With r2SCAN+rVV10, we obtain for the band of the symmetric C-H stretch of CH3 bonded to Si (3 modes per cell) at the reacting site before the step O-SiMe3* + SiH(NMe2)3 → O-SiH(NMe2)2* + SiMe3(NMe2) (earlier: SiMe3(NMe2) binds at O-H and loses NMe2 as HNMe2) on α-cristobalite SiO2(101) with 4.9 single silanols per nm² (1.6 nm² cell) (remark: not checked against measurements) an infrared intensity (per cell, field normal to the surface) of 2.2 km/mol.